Computed values

We ran ωB97M-V/SMD//B3LYP-D4 with 12 explicit outer waters plus a DLPNO-CCSD(T) correction found without them on the aqueous equilibrium [In(H2O)6]³⁺ + C3H3N2⁻ ⇌ [In(C3H4N2)(OH)(H2O)4]²⁺ + H2O (ligand, in any protonation state: pyrazole) (remark: the same calculation in ωB97M-V/SMD missed its lab check; the method's mean absolute error on like measurements is 2.3 log units; a structure keeps a stray imaginary mode) and found that its log10 of the binding constant at 25 °C is 14.5. We ran r²SCAN-D4/SMD//B3LYP-D4 on the aqueous oxidation of the Si-Si bond of SiF3-SiH3 (a cluster model of silicon) by HO2⁻ (3 further explicit waters, etchant at 1 mol/L, an alternative to the lowest path found, multistep oxidation) (remark: this method missed its lab check) and found that its Gibbs energy barrier at 25 °C (largest rise from the reactants or any minimum reached first) is 48.1 kJ/mol.